Simulation summary

## trigonal CsVMo₂O₈ (cesium vanadium molybdenum oxide) in P3̄m1
DFT (LDA) results
theoretical E_g: 0.00 eV

## Pb7Se4Te3 in Cm, neutral Te interstitial, 42-atom cell, from the pure elements
DFT (LDA) results
remark: doubtful: it includes the strain energy of another functional's geometry
defect formation energy: 1.09 eV

## monoclinic TiAg₄ intermetallic in C2/m
HSE12 results
density of electronic states g(E) within roughly 0.4 eV on either side of the Fermi level: 0.430 states/eV per atom

## Cs3Li3Fe3AsS5 in P1, far pair
DFT-PBEsol results
remark: doubtful: the cell isn't fully relaxed
cell spin magnetic moment: 18.68 μ_B
largest local spin magnetic moment μ_spin: 3.056 μ_B
energy of the pair relative to the two isolated defects: 0.018 eV

## hexagonal Mg₆La₂Ge₃ (magnesium lanthanum germanide) in P6̄2m, (101̄0)-oriented surface, film 14.2 angstroms in thickness
DFT-HSE06 results
remark: doubtful: it includes the strain energy of another functional's geometry
E_surf: 1.00 J/m²

## D022 VPt₃ in I4/mmm, Sc-for-Pt substitution (site 2 of 2), 1 in every 27 substituted
DFT-HSE06 results
remark: doubtful: it includes the strain energy of another functional's geometry
ΔE_sub: -2.07 eV

## rhombohedral V₂ZnN (vanadium zinc nitride) in R3̄m, neutral missing Zn atom, 28-atom supercell, elemental reference states
WC results
remark: doubtful: it includes the strain energy of another functional's geometry
defect formation energy: 2.43 eV

## hexagonal BaPd₆Ge₄ (barium palladium germanide) in P6̄m2
r2SCAN+rVV10 results
density of electronic states g(E) within roughly 0.4 eV on either side of the Fermi level: 0.410 states/eV per atom